DFT results

At the rev-vdW-DF2 level, the reaction Co(iPr-amd)2* → Co(iPr-amd)* + iPr-amd* on Co(0001) (iPr-amd: N,N'-diisopropylacetamidinate) (remark: DFT didn't follow the whole path) shows a transition-state Co–N bond length for the bond being broken of 2.87 angstrom, an imaginary frequency of the transition state (magnitude, rigid slab) of 46 cm-1, a net charge on the adsorbate at the saddle point (Bader partitioning) of -0.85 e and a zero-point energy correction to the forward activation energy of -0.05 eV.
At the rev-vdW-DF2 level, the reaction Co(CO)(NO)* → Co(CO)* + NO* on Si-terminated CoSi2(111) (remark: the saddle has no imaginary mode on a rigid slab) shows a transition-state Co–N bond length for the bond being broken of 2.63 angstrom, a net charge on the adsorbate at the saddle point (Bader partitioning) of -0.59 e and a zero-point energy correction to the forward activation energy of 0.00 eV.
According to rev-vdW-DF2, the reaction Co(CH3N(CH3)CH2CHN(CH3)CH3)* → Co* + CH3N(CH3)CH2CHN(CH3)CH3* on Al/Co-terminated CoAl(110) has a transition-state Co–N bond length for the bond being broken of 2.65 angstrom, an imaginary frequency of the transition state (magnitude, rigid slab) of 92 cm-1, a net charge on the adsorbate at the saddle point (Bader partitioning) of -0.64 e and a zero-point energy correction to the forward activation energy of -0.04 eV.
According to rev-vdW-DF2, the reaction Co(Me-amd)2* + H* → Co(Me-amd)* + HMe-amd* on Co/Si-terminated CoSi(100) (HMe-amd: N,N'-dimethylacetamidine, Me-amd: N,N'-dimethylacetamidinate) (remark: the barrier may be too low, as DFT didn't follow the whole path; the barrier may be far too high, as the path may not begin at the reactant's lowest pose) has a transition-state Co–N bond length for the bond being broken of 2.59 angstrom, a N···H distance in the TS geometry (bond making) of 1.28 angstrom, an imaginary frequency of the transition state (magnitude, rigid slab) of 737 cm-1, a net charge on the adsorbate at the saddle point (Bader partitioning) of -0.88 e and a zero-point energy correction to the forward activation energy of -0.01 eV.